Simulation summary

| compound | space group | method | Debye temperature (elastic) [K] |
|---|---|---|---|
| Na₈OSe₃ | #221 | PET-OMAD-S (machine-learned potential) | 263.5 |
| CdMg₃O₄ | #65 | BEEF-vdW | 630.6 |
| Ti2WIn | P4/mmm | DFT-PBEsol | 350.3 |
| GaInTe₄Zn | #82 | DFT-PBEsol | 190.2 |
| Sr4InGa5Si2 | Imm2 | DFT-PBEsol | 299.5 |
| CuMo | #123 | DFT-PBEsol | 354.6 |
| N₃Na | #140 | DFT-PBEsol | 393.1 |
| Bi₂NaO₆Y | #146 | DFT-PBEsol | 337.8 |
| PbV₂ | #139 | DFT-PBEsol | 337.5 |
| As₃SSc₄ | #65 | DFT-PBEsol | 450.4 |
| ZnTiN2 | I-42d | DFT-PBEsol | 501.9 |
| H₂Mg | #62 | DFT-r2SCAN | 658.5 |
| B₂CdGeO₆ | #148 | DFT-HSE06 | 590.4 |
| AlCo₄Ga₂Ge | #47 | PET-OMat-S (machine-learned potential) | 361.1 |
| AlGaIn₂Se₆ | #1 | MACE-MPA-0 (machine-learned potential) | 194.8 |
| Cs₂PbS₄Th | #10 | DFT-PBEsol | 204.1 |